formula & space group & case & theory & remark & spin-resolved residual resistivity for spin aligned with the starting magnetization [μΩ·cm] & spin-resolved residual resistivity for spin opposite to the starting magnetization [μΩ·cm] \\
\hline
titanium trialuminide & I4/mmm, No. 139 & disorder due to antisite defects, D022 ordering, S = 0.75 on a scale where 1 is full order and 0 complete disorder, spin-polarized from parallel moments, frozen ions, averaged over all directions & PBEsol + Kubo-Greenwood & not checked against measurements; relaxed without spin & 320 & 320 \\
molybdenum & Im-3m, No. 229 & chromium atoms randomly occupying molybdenum lattice sites, concentration of 25.0 per 100 lattice sites, magnetic moments initialized parallel, no lattice vibrations, isotropic average & r²SCAN + Kubo-Greenwood on PBEsol geometries & over 15% unsure, as the sampled cells differ; functionals differ widely on it; from only two cells; some moments ended antiparallel, which may not be the lowest order; this functional tends to overestimate metals' moments & 15 & 11 \\